Ga3Ta5 [I4/mcm], (100) face, 10.2 Å film by DFT-PBEsol -> work function 4.47 eV
Au5Cu4 [I4/mmm], (001) face, 5.5 Å film by DFT-PBEsol (remark: doubtful: the k-mesh, or the interpolation on it, may be too coarse) -> work function 4.90 eV
CrNa3O4 [I-42m], (100) face, 5.0 Å film by DFT-PBEsol -> work function 2.37 eV
CoCu5Y6 [Immm], (001) face, 7.2 Å film by DFT-PBEsol -> work function 3.29 eV
InLa3Ru [P63/mmc], (10-10) face, 13.0 Å film by DFT (r2SCAN) -> work function 2.92 eV
RbMoTeO6 [P312], (11-20) surface, 8.0 Å film by TM -> work function 7.33 eV
LaRuZn [P-62m], (10-10) surface, 18.0 Å film by hybrid DFT (HSE06) -> work function 2.86 eV
BNZr2 [Cmcm], (001) face, 6.4 Å film by BEEF-vdW -> work function 3.58 eV
PtPd6Ag2 [C2/m], (100) surface, 12.4 Å film by TM -> work function 4.76 eV
Pt3S2Se8Ta2 [C2/m], two-dimensional (2D) nanosheet, 1 layer by r²SCAN+D3(BJ) -> work function 5.34 eV
MgLaPd2Al [P4/nmm], (100) surface, 12.8 Å film by WC -> work function 3.10 eV
HfPd2Si2 [I4/mmm], (100) surface, 3.9 Å film by vdW-DF3-opt1 -> work function 4.64 eV
PtSbSe [Pmn21], (010) face, 20.7 Å film by r²SCAN+SOC -> work function 4.41 eV
Se10Sn2TaTi2 [C2/m], two-dimensional (2D) nanosheet, 1 layer by DFT (LDA) -> work function 5.79 eV
CaGa3Ir [I4mm], (100) face, 8.4 Å film by r²SCAN-L -> work function 3.52 eV
AlSn4, (001)-oriented film, about 13 Å thick, with In for the outermost Sn by DFT-PBEsol -> work function 3.93 eV